Calculated properties

gaseous Fe(cod), name: (1,5-cyclooctadiene)iron | G0W0@ωB97X-D3(BJ)//ωB97X-D3(BJ) (remark: not checked against measurements; spin-contaminated) | binding energy of occupied level 31 counted down from the HOMO, degenerate levels counted once 23.8 eV | binding energy of occupied level 32 counted down from the HOMO, degenerate levels counted once 25.4 eV